Calculations on hexagonal Pt3Fe3Sb2As in P-6 (lattice fixed to that of Fe3Ni3Sb2As) with PBEsol yield a DOS within ~0.2 eV of E_F of 0.744 states/eV per atom, a spin polarization near E_F of -50.63 % and a largest single-site spin moment (m_max) of 2.101 μB.